Simulation summary

Sc₅RhPt₄ (space group #123) by DFT-r2SCAN → bulk modulus 151 GPa
Rh3Te2 (space group Cmcm) by DFT-r2SCAN → elastic stiffness C11 207 GPa, elastic stiffness C12 114 GPa, elastic stiffness C13 145 GPa, elastic stiffness C22 222 GPa, elastic stiffness C23 130 GPa, elastic stiffness C33 269 GPa